At the HSE06 on r2SCAN+rVV10 geometries level, the tetragonal P42/nmc phase of ZrO2 with La (6.25% of cation sites) and Gd (6.25% of cation sites), charge-balanced by vacancies on 3.12% of the O sublattice (unstressed, disorder represented by a single Zr28La2Gd2O62 quasirandom cell) (remark: not checked against measurements; the polar phase is strongly distorted; 4f levels left out) shows a highest filled level relative to the polar Pca21 phase's (aligned at the anions) of -0.10 eV and a lowest empty level relative to the polar Pca21 phase's (aligned at the anions) of 0.21 eV.
At the HSE06 on r2SCAN+rVV10 geometries level, Sc/F co-substituted tetragonal HfO2 of space group P42/nmc, with Sc on 3.12% of cation sites and F on 1.56% of anion sites (unstressed, disorder represented by a single Hf31ScO63F quasirandom cell) (remark: not checked against measurements) shows a highest filled level relative to the polar Pca21 phase's (aligned at the anions) of -0.13 eV and a lowest empty level relative to the polar Pca21 phase's (aligned at the anions) of 0.07 eV.
At the HSE06 on r2SCAN+rVV10 geometries level, monoclinic (P21/c) Hf0.5Zr0.5O2 with Ti on 25% of the cation sites (stress-free, one quasi-random Hf12Zr12Ti8O64 cell) (remark: not checked against measurements) shows a highest filled level relative to the polar Pca21 phase's (aligned at the anions) of 0.06 eV and a lowest empty level relative to the polar Pca21 phase's (aligned at the anions) of 0.07 eV.
At the HSE06 on r2SCAN+rVV10 geometries level, P42/nmc-phase HfO2 whose cation sites are 12.5% Gd and whose O sites are 3.12% vacant, the vacancies compensating the dopant (unstressed, disorder represented by a single Hf28Gd4O62 quasirandom cell) (remark: not checked against measurements; the tetragonal cell is distorted, and is tetragonal only on average; 4f levels left out) shows a highest filled level relative to the polar Pca21 phase's (aligned at the anions) of 0.05 eV and a lowest empty level relative to the polar Pca21 phase's (aligned at the anions) of 0.63 eV.
At the HSE06 on r2SCAN+rVV10 geometries level, tetragonal (P42/nmc) ZrO2 with Dy on 12.5% of the cation sites and compensating vacancies on 3.12% of the O sites (stress-free, one quasi-random Zr28Dy4O62 cell) (remark: not checked against measurements; a more distorted form of the stress-free polar phase is lower; 4f levels left out) shows a highest filled level relative to the polar Pca21 phase's (aligned at the anions) of -0.04 eV and a lowest empty level relative to the polar Pca21 phase's (aligned at the anions) of 0.55 eV.
At the HSE06 on r2SCAN+rVV10 geometries level, vacancy-compensated antipolar Pbca-ZrO2 (6.25 cation% La, 6.25 cation% Ga, 3.12% of O sites vacant) (unstressed, disorder represented by a single Zr28La2Ga2O62 quasirandom cell) (remark: not checked against measurements; the polar phase is strongly distorted) shows a highest filled level relative to the polar Pca21 phase's (aligned at the anions) of -0.01 eV and a lowest empty level relative to the polar Pca21 phase's (aligned at the anions) of 0.09 eV.
At the HSE06 on r2SCAN+rVV10 geometries level, co-substituted orthorhombic HfO2 (space group Pbcn, No. 60) with cation-site occupancies of 12.5% Al and 6.25% Ge and 3.12% of the O sublattice unoccupied to balance the charge (unstressed, disorder represented by a single Hf26Al4Ge2O62 quasirandom cell) (remark: not checked against measurements; the polar phase is strongly distorted) shows a highest filled level relative to the polar Pca21 phase's (aligned at the anions) of -0.17 eV and a lowest empty level relative to the polar Pca21 phase's (aligned at the anions) of -0.50 eV.
At the HSE06 on r2SCAN+rVV10 geometries level, orthorhombic antipolar ZrO2 (space group No. 61, Pbca) containing germanium on 9.38% of its cation sites (unstressed, disorder represented by a single Zr29Ge3O64 quasirandom cell) (remark: not checked against measurements; the polar phase is strongly distorted) shows a highest filled level relative to the polar Pca21 phase's (aligned at the anions) of 0.19 eV and a lowest empty level relative to the polar Pca21 phase's (aligned at the anions) of -0.46 eV.
According to HSE06 on r2SCAN+rVV10 geometries, non-polar orthorhombic (Pbcn) Hf0.5Zr0.5O2 with Ti on 9.38% of the cation sites (stress-free, one quasi-random Zr15Hf14Ti3O64 cell) (remark: not checked against measurements) has a highest filled level relative to the polar Pca21 phase's (aligned at the anions) of -0.36 eV and a lowest empty level relative to the polar Pca21 phase's (aligned at the anions) of 0.18 eV.
According to HSE06 on r2SCAN+rVV10 geometries, antipolar orthorhombic (Pbca) ZrO2 with Ga on 3.12% of the cation sites and F on 1.56% of the anion sites (stress-free, one quasi-random Zr31GaO63F cell) (remark: not checked against measurements) has a highest filled level relative to the polar Pca21 phase's (aligned at the anions) of -0.11 eV and a lowest empty level relative to the polar Pca21 phase's (aligned at the anions) of -0.26 eV.
At the HSE06 on r2SCAN+rVV10 geometries level, P21/c HfO2 with 3.12% of the cations replaced by Y and 3.12% by Ta (unstressed, disorder represented by a single Hf30YTaO64 quasirandom cell) (remark: not checked against measurements) shows a highest filled level relative to the polar Pca21 phase's (aligned at the anions) of 0.03 eV and a lowest empty level relative to the polar Pca21 phase's (aligned at the anions) of -0.07 eV.
According to HSE06 on r2SCAN+rVV10 geometries, orthorhombic antipolar ZrO2 (space group No. 61, Pbca) containing tin on 25% of its cation sites (unstressed, disorder represented by a single Zr24Sn8O64 quasirandom cell) (remark: not checked against measurements) has a highest filled level relative to the polar Pca21 phase's (aligned at the anions) of -0.07 eV and a lowest empty level relative to the polar Pca21 phase's (aligned at the anions) of -0.19 eV.
According to HSE06 on r2SCAN+rVV10 geometries, tantalum and nitrogen co-doped monoclinic ZrO2 (P21/c) with cation-site and anion-site dopant fractions of 12.5% and 6.25% respectively (unstressed, disorder represented by a single Zr28Ta4O60N4 quasirandom cell) (remark: not checked against measurements) has a highest filled level relative to the polar Pca21 phase's (aligned at the anions) of -0.03 eV and a lowest empty level relative to the polar Pca21 phase's (aligned at the anions) of -0.09 eV.
At the HSE06 on r2SCAN+rVV10 geometries level, monoclinic (P21/c) HfO2 with Cd on 6.25% of the cation sites and compensating vacancies on 3.12% of the O sites (stress-free, one quasi-random Hf30Cd2O62 cell) (remark: not checked against measurements) shows a highest filled level relative to the polar Pca21 phase's (aligned at the anions) of 0.02 eV and a lowest empty level relative to the polar Pca21 phase's (aligned at the anions) of 0.15 eV.
According to HSE06 on r2SCAN+rVV10 geometries, Hf0.5Zr0.5O2 with the monoclinic P21/c structure and 12.5% cationic substitution by Ti (unstressed, disorder represented by a single Hf14Zr14Ti4O64 quasirandom cell) (remark: not checked against measurements) has a highest filled level relative to the polar Pca21 phase's (aligned at the anions) of 0.03 eV and a lowest empty level relative to the polar Pca21 phase's (aligned at the anions) of 0.03 eV.
At the HSE06 on r2SCAN+rVV10 geometries level, antipolar orthorhombic (Pbca) HfO2 with Al on 12.5% of the cation sites and compensating vacancies on 3.12% of the O sites, with the dopants clustered on neighbouring sites (stress-free, Hf28Al4O62 cell) (remark: not checked against measurements) shows a highest filled level relative to the polar Pca21 phase's (aligned at the anions) of -0.08 eV and a lowest empty level relative to the polar Pca21 phase's (aligned at the anions) of 0.01 eV.
At the HSE06 on r2SCAN+rVV10 geometries level, antipolar orthorhombic (Pbca) HfO2 with Sn on 3.12% of cation sites and uncompensated O vacancies on 3.12% of O sites (unstressed, disorder represented by a single Hf31SnO62 quasirandom cell) (remark: not checked against measurements) shows a highest filled level relative to the polar Pca21 phase's (aligned at the anions) of 0.05 eV and a lowest empty level relative to the polar Pca21 phase's (aligned at the anions) of -0.01 eV.
At the HSE06 on r2SCAN+rVV10 geometries level, dual cation-doped m-HfO2 (P21/c) with La on 3.12% and Gd on 3.12% of cation sites and charge-compensating vacancies on 1.56% of O sites (unstressed, disorder represented by a single Hf30LaGdO63 quasirandom cell) (remark: not checked against measurements; 4f levels left out) shows a highest filled level relative to the polar Pca21 phase's (aligned at the anions) of 0.03 eV and a lowest empty level relative to the polar Pca21 phase's (aligned at the anions) of 0.09 eV.
According to HSE06 on r2SCAN+rVV10 geometries, P21/c Hf0.5Zr0.5O2 with 6.25% of the cations replaced by Ga and 6.25% by Ta (unstressed, disorder represented by a single Hf14Zr14Ga2Ta2O64 quasirandom cell) (remark: not checked against measurements) has a highest filled level relative to the polar Pca21 phase's (aligned at the anions) of 0.04 eV and a lowest empty level relative to the polar Pca21 phase's (aligned at the anions) of -0.22 eV.
According to HSE06 on r2SCAN+rVV10 geometries, antipolar orthorhombic (Pbca) Hf0.5Zr0.5O2 co-doped with 3.12 cat.% Lu and 3.12 cat.% Ta (unstressed, disorder represented by a single Hf15Zr15LuTaO64 quasirandom cell) (remark: not checked against measurements) has a highest filled level relative to the polar Pca21 phase's (aligned at the anions) of -0.13 eV and a lowest empty level relative to the polar Pca21 phase's (aligned at the anions) of -0.10 eV.
At the HSE06 on r2SCAN+rVV10 geometries level, antipolar orthorhombic (Pbca) Hf0.5Zr0.5O2 co-doped with 12.5 cat.% In and 12.5 cat.% Ta (unstressed, disorder represented by a single Hf12Zr12In4Ta4O64 quasirandom cell) (remark: not checked against measurements) shows a highest filled level relative to the polar Pca21 phase's (aligned at the anions) of -0.02 eV and a lowest empty level relative to the polar Pca21 phase's (aligned at the anions) of -0.07 eV.
According to HSE06 on r2SCAN+rVV10 geometries, antipolar orthorhombic (Pbca) ZrO2 with V on 12.5% of the cation sites and compensating vacancies on 3.12% of the cation sites (stress-free, one quasi-random Zr27V4O64 cell) (remark: not checked against measurements) has a highest filled level relative to the polar Pca21 phase's (aligned at the anions) of 0.02 eV and a lowest empty level relative to the polar Pca21 phase's (aligned at the anions) of -0.41 eV.
According to HSE06 on r2SCAN+rVV10 geometries, Mo-doped m-ZrO2 (space group P21/c), 12.5% Mo and 6.25% charge-compensating vacancies on the cation sites (unstressed, disorder represented by a single Zr26Mo4O64 quasirandom cell) (remark: not checked against measurements) has a highest filled level relative to the polar Pca21 phase's (aligned at the anions) of 0.01 eV and a lowest empty level relative to the polar Pca21 phase's (aligned at the anions) of -0.49 eV.
According to HSE06 on r2SCAN+rVV10 geometries, Nd-doped monoclinic HfO2 (P21/c) with Nd on 18.8% of cation sites and charge-compensating vacancies on 4.69% of O sites (unstressed, disorder represented by a single Hf26Nd6O61 quasirandom cell) (remark: not checked against measurements; the polar phase is strongly distorted; 4f levels left out) has a highest filled level relative to the polar Pca21 phase's (aligned at the anions) of -0.04 eV and a lowest empty level relative to the polar Pca21 phase's (aligned at the anions) of 0.35 eV.
According to HSE06 on r2SCAN+rVV10 geometries, P21/c ZrO2 with 3.12% of the cations replaced by In and 3.12% by Ta (unstressed, disorder represented by a single Zr30InTaO64 quasirandom cell) (remark: not checked against measurements) has a highest filled level relative to the polar Pca21 phase's (aligned at the anions) of 0.00 eV and a lowest empty level relative to the polar Pca21 phase's (aligned at the anions) of -0.13 eV.
At the HSE06 on r2SCAN+rVV10 geometries level, antipolar orthorhombic (Pbca) HfO2 with Nd on 6.25% of the cation sites and compensating vacancies on 1.56% of the O sites (stress-free, one quasi-random Hf30Nd2O63 cell) (remark: not checked against measurements; 4f levels left out) shows a highest filled level relative to the polar Pca21 phase's (aligned at the anions) of -0.09 eV and a lowest empty level relative to the polar Pca21 phase's (aligned at the anions) of 0.64 eV.
At the HSE06 on r2SCAN+rVV10 geometries level, antipolar orthorhombic (Pbca) ZrO2 co-doped with 3.12 cat.% Sc and 3.12 cat.% Ta (unstressed, disorder represented by a single Zr30ScTaO64 quasirandom cell) (remark: not checked against measurements) shows a highest filled level relative to the polar Pca21 phase's (aligned at the anions) of -0.12 eV and a lowest empty level relative to the polar Pca21 phase's (aligned at the anions) of -0.13 eV.
At the HSE06 on r2SCAN+rVV10 geometries level, HfO2 in the antipolar orthorhombic Pbca structure with a non-compensated O vacancy content of 4.69% (per O site) (unstrained Hf32O61 supercell) (remark: not checked against measurements) shows a highest filled level relative to the polar Pca21 phase's (aligned at the anions) of -0.02 eV and a lowest empty level relative to the polar Pca21 phase's (aligned at the anions) of 0.09 eV.
At the HSE06 on r2SCAN+rVV10 geometries level, the tetragonal P42/nmc phase of ZrO2 with Y (6.25% of cation sites) and Ce (3.12% of cation sites), charge-balanced by vacancies on 1.56% of the O sublattice (unstressed, disorder represented by a single Zr29Y2CeO63 quasirandom cell) (remark: not checked against measurements) shows a highest filled level relative to the polar Pca21 phase's (aligned at the anions) of -0.15 eV and a lowest empty level relative to the polar Pca21 phase's (aligned at the anions) of 0.34 eV.
At the HSE06 on r2SCAN+rVV10 geometries level, lanthanum and tantalum co-doped tetragonal-phase ZrO2 (P42/nmc), at 3.12% and 3.12% of cation sites, respectively (unstressed, disorder represented by a single Zr30LaTaO64 quasirandom cell) (remark: not checked against measurements) shows a highest filled level relative to the polar Pca21 phase's (aligned at the anions) of -0.14 eV and a lowest empty level relative to the polar Pca21 phase's (aligned at the anions) of 0.15 eV.
At the HSE06 on r2SCAN+rVV10 geometries level, Al-doped orthorhombic Pbcn HfO2 with 18.8% of cation sites doped and charge-compensating O vacancies on 4.69% of O sites (unstressed, disorder represented by a single Hf26Al6O61 quasirandom cell) (remark: not checked against measurements; the polar phase is strongly distorted) shows a highest filled level relative to the polar Pca21 phase's (aligned at the anions) of -0.27 eV and a lowest empty level relative to the polar Pca21 phase's (aligned at the anions) of -0.24 eV.
According to HSE06 on r2SCAN+rVV10 geometries, cation-anion co-doped HfO2 (Al on 12.5% of metal sites, F on 6.25% of anion sites) in the antipolar orthorhombic Pbca phase (unstressed, disorder represented by a single Hf28Al4O60F4 quasirandom cell) (remark: not checked against measurements; a more distorted form of the stress-free polar phase is lower) has a highest filled level relative to the polar Pca21 phase's (aligned at the anions) of 0.04 eV and a lowest empty level relative to the polar Pca21 phase's (aligned at the anions) of -0.20 eV.